Calculated properties

Calculations on cubic Cu<sub>3</sub>V in Pm-3m, No. 221 with SOGGA yield a min. optical phonon freq. at Γ (imag. as negative) of 174.0 cm-1.